When Ga_{Ti} in NiAs-type titanium(II) selenide (P6₃/mmc, No. 194) (substitution level 1/18) is calculated with DFT-r2SCAN, the electronic density of states near the Fermi level (within about 0.4 eV) is 0.741 states/eV per atom.
When SrRu₂O₆ (P3̄1m, No. 162) is calculated with MS1, the theoretical gap between the highest occupied and lowest unoccupied levels is 0.000 eV.
We ran DFT-HSE06 on the (110) Ba₃Pd₂Ge₄ surface (C2/m, No. 12) (15.9 Å thin film) and found that its theoretical energy band gap is 0.00 eV.
We ran rev-vdW-DF2 on Nb3MoRu2 (P4/mmm) (remark: doubtful) and found that its electronic density of states near the Fermi level (within about 0.2 eV) is 0.814 states/eV per atom.
When Pd₄Au₅ (I4/mmm, No. 139) is calculated with DFT-PBEsol, the volume per atom is 15.9 Å³ per atom.
We ran DFT-HSE06 on Co₄Ni₂Pt₃Cu (Cm, No. 8) and found that its magnetic moment is 1.12 μ_B/atom.
When a (110) slab of In₂PSb (around 9 angstroms thick, outermost phosphorus swapped out for arsenic) is calculated with HISS, the conduction band minimum below the vacuum level is 3.69 eV.
We ran DFT (LDA) on Cu_{Ni} (site 1 of 3) in CoNi₇ (P6̄m2, No. 187) (substitution level 1/21) and found that its electronic density of states near the Fermi level (within about 0.4 eV) is 1.531 states/eV per atom, its degree of spin polarisation around EF is -63.05 %, its net spin magnetisation per cell is 16.77 μB and its maximum spin magnetic moment on a single atom is 1.666 μB.
When Bi_{Si} (site 1 of 2) in two-layer pseudowollastonite (monocalcium silicate) (substitution level 1/6) is calculated with DFT-PBEsol, the net spin magnetisation per cell is 1 μB and the maximum spin magnetic moment on a single atom is 0.355 μB.
We ran DFT-r2SCAN on neutral V_{S} (site 6 of 7) in Be₃CdZn₃S₇ (R3m, No. 160) (42-atom simulation cell, with respect to the elemental phases) and found that its energy of formation is 1.41 eV.
When the (010) TiV₂C₂ surface (Immm, No. 71) (8.0 Å thin film) is calculated with HISS, the WF is 4.04 eV.
When Fe_{Ti} in β-dialuminium titanium pentaoxide (Cmcm, No. 63) (substitution level 1/6) is calculated with DFT-r2SCAN, the substitution energy E_sub is 6.10 eV.
When neutral Hᵢ in MgCd₂Se₂Te (P3m1, No. 156) (24 atoms per supercell) is calculated with PBEsol+D3(BJ), the theoretical widest DOS gap near the Fermi level EF is 0.351 eV and the theoretical gap between the highest occupied and lowest unoccupied levels is 0.000 eV.
We ran DFT (LDA) on a (11-20) film of La2NiCuO6 (about 11 Å thick) and found that its electronic density of states near the Fermi level (within about 0.2 eV) is 0.351 states/eV per atom.
When neutral Hᵢ in In₃Te (R3̄m, No. 166) (28 atoms per supercell) is calculated with DFT-r2SCAN, the electronic density of states near the Fermi level (within about 0.4 eV) is 0.376 states/eV per atom.
When Ti_{Hf} in HfZr₃STe₇ (P3m1, No. 156) (substitution level 1/4) is calculated with rVV10, the electronic density of states near the Fermi level (within about 0.4 eV) is 0.348 states/eV per atom.